stannite Cu2HgSnTe4, Pd substituting for Sn (Pd_{Sn}), site fraction 1/4 / DFT-r2SCAN / lattice constant a: 6.236 Å / lattice constant c: 12.17 Å / mean distance from the doped site to its 4 nearest neighbours: 2.601 Å / change in volume per atom: -2.328 %
ThPb3, (111) film, about 11 Å thick / DFT-r2SCAN / density of states within about 0.2 eV of the Fermi level: 0.727 states/eV per atom
(100)-oriented Cu8As surface (I4/mmm, No. 139), 7.7 Å thick film / DFT-r2SCAN / density of states within about 0.2 eV of the Fermi level: 0.220 states/eV per atom
Cu4CoSi2S7 (C2) / r2SCAN+rVV10 (remark: not the ground state) / largest spin moment on one atom: 2.307 μB
MoCo2, (001) film, about 8 Å thick ({0001} on the underlying hexagonal axes), with Al for the outermost Co / HISS / calculated band gap: 0.00 eV
LaRuZn (P-62m), (10-10) surface, 6.0 Å film / DFT-HSE06 (remark: doubtful: it includes the strain energy of another functional's geometry) / surface energy: 1.06 J/m2
V2Se3, 2D slab / DFT (LDA) / calculated gap between filled and empty levels: 0.000 eV
PtCu6 (R-3m) / MEAM (force field) / lowest optical phonon at the zone centre (negative if imaginary): 119.8 cm⁻¹
SnAs (R3m, No. 160), 2D slab, number of layers: 3 / r2SCAN+D3(BJ) (remark: doubtful) / electron affinity: 4.45 eV
Sn4GeS5Se5 (Cm, No. 8), 2D slab, 1L / HSE06+D3 / calculated smallest direct gap: 1.519 eV
Ir4Rh5Ni (P4/mmm, No. 123) / DFT-r2SCAN / calculated band gap: 0.00 eV
BeAl2Te4 (I-4, No. 82), neutral Xe interstitial (Xe_{i}), 35-atom supercell / r2SCAN+D3(BJ) / calculated widest gap near the Fermi level: 1.087 eV / calculated gap between filled and empty levels: 1.087 eV
(010)-oriented Mg4La2NiAu surface (Amm2, No. 38), 11.0 Å thick film / DFT-PBEsol / work function: 3.26 eV
Ti2As (Pnma), (001) surface, 8.1 Å film / r2SCAN+SOC / density of states within about 0.2 eV of the Fermi level: 0.888 states/eV per atom
LaNiN (P42/mmc, No. 131), Pd substituting for Ni (Pd_{Ni}), Pd doping level: 12.5% / DFT-r2SCAN / lattice constant c: 7.200 Å / mean distance from the doped site to its 2 nearest neighbours: 1.999 Å / change in volume per atom: 1.524 %
Ga3AlAs4 (Pmm2), neutral Al-on-Ga antisite (site 2 of 2), 32-atom cell / DFT-PBEsol / mean outward shift of the defect site's first shell of neighbours: -0.005 Å / largest shift of a host atom: 0.005 Å